DFT results

a-InGaZnO₄ model prepared by cooling at 270 K/ps, O atom (bonded to 1 Ga and 3 Zn; 3.88 Å from the defect) at interstitial H (charge +1; as a hydroxyl; nearest metals Zn at 2.4 Å, In at 2.6 Å, Ga at 2.6 Å, In at 2.8 Å and In at 2.9 Å) / LAK on r2SCAN geometries (remark: such values missed their lab check; a learned potential made the glass) / ¹⁷O quadrupole coupling constant (C_Q) -3.09 MHz